DFT results

| Formula | Symmetry | Functional | Result |
|---|---|---|---|
| orthorhombic BaCu$_3$InS$_4$ | #40 | r2SCAN meta-GGA | m$_e$*[001] 0.23 m_0; m$_e$*[100] 0.26 m_0; m$_e$* along b 0.35 m_0 |
| CsH2ClF8 | P-1 | r2SCAN meta-GGA | electron effective mass along a direction 6° from [1$\bar{1}$0] 2.7 m_0; electron effective mass along a direction 7° from [110] 21 m_0 |